Computed values

We ran r²SCAN on Co₃Ni₃PtW in P4̄m2 (ε_[110] = -2%, uniaxial) and found that its mean transverse strain is 0.505 %. We ran GGA-PBE on Al₂C₃Ti₅ MAX phase (ε_[0001] = -1%, uniaxial) and found that its mean transverse strain is 0.168 %. We ran GGA-PBEsol on MgS₃TeZn₃ in P3m1 (ε_[112̄0] = +1.5%, uniaxial) and found that its mean transverse strain is -0.459 %. We ran GGA-PBE on Ca₂IP in R3̄m (ε_[112̄0] = -1.2%, uniaxial) and found that its mean transverse strain is 0.288 %. When AgNaO in I4/mmm (ε_[001] = +2%, uniaxial) is calculated with GGA-PBE, the mean transverse strain is -0.340 %. When CaBe2Ge2-type Ir₂LaSi₂ (ε_[001] = +1%, uniaxial) is calculated with GGA-PBEsol, the mean transverse strain is -0.324 %. When Mg₂PdZn in P4/mmm (ε_[110] = -3%, uniaxial) is calculated with GGA-PBEsol, the mean transverse strain is 1.231 %. When Co4AgCu3 in I4/mmm (+1.6% uniaxial strain along [001]) is calculated with GGA-PBE (remark: doubtful), the mean transverse strain is -0.458 %. We ran DFT-LDA on BLiS₂ in P3m1 (ε_[0001] = +2%, uniaxial) and found that its mean transverse strain is -0.220 %. We ran GGA-PBEsol on O₆OsTc in P4/mmm (ε_[001] = +0.5%, uniaxial) and found that its mean transverse strain is -0.046 %. When MgSnAs2 in R3m (-3% uniaxial strain along [0001]) is calculated with GGA-PBEsol, the mean transverse strain is 0.669 %. When Se₄VW in P6̄m2 (ε_[11̄00] = -0.75%, uniaxial) is calculated with PBE+D3(BJ), the mean transverse strain is 0.143 %. When Ge₂Sc₂Te₅ in P3̄m1 (ε_[112̄0] = +1.2%, uniaxial) is calculated with rev-vdW-DF2, the mean transverse strain is -0.291 %. When Ga₄S₃Se in P3m1 (ε_[11̄00] = +2.4%, uniaxial) is calculated with PBE+D3(BJ), the mean transverse strain is -0.537 %. When Tl2Ga2Se3Te in P3m1 (-1.2% uniaxial strain along [11-20]) is calculated with PBE+D3(BJ), the mean transverse strain is 0.367 %. We ran GGA-PBEsol on stannite Cu₂Se₄SnZn (ε_[001] = -2%, uniaxial) and found that its mean transverse strain is 0.808 %.